formula; space group; theory; remark; result
cubic KAlO2; -; GGA-PBEsol; -; "min. optical phonon freq. at Γ (imag. as negative) -178.0 1/cm; average ε_∞ 2.653"
SrGeSb; No. 146; PET-OMAD-S (machine-learned potential); without LO-TO splitting; ω_max(Γ) 221 1/cm